We ran DFT (r2SCAN) on Y3Au in contact with ZrO2 (remark: a learned potential made the glass) and found that its work function of the parted electrode is 3.13 eV.